DFT results

Sc2AuGe2 (P4/mbm); DFT-r2SCAN; quadrupole coupling size (Au) 47.2 MHz; highest NQR line (Au) 23.6 MHz
Hf2Au (I4/mmm); DFT-r2SCAN; quadrupole coupling size (Au) 320 MHz; highest NQR line (Au) 160 MHz